Calculations on the reaction O-SiH2(NMe2)* + H2O → O-SiH2(OH)* + HNMe2 (co-reactant's ligand exchange; following O-H* + SiH2(NMe2)2 → O-SiH2(NMe2)* + HNMe2; the grafted Si is bonded to one O of the surface) on α-cristobalite SiO2(101) with 4.9 single silanols per nm² (1.63 nm² cell) with transition-state theory on RPBE//r2SCAN+rVV10 (remark: r2SCAN+rVV10 missed its lab check on barriers) yield a log10 of the rate constant (s⁻¹) for reaction from the adsorbed state at 300 °C of 4.3 and a log10 of the rate constant (s⁻¹) for reaction from the adsorbed state at 400 °C of 5.3.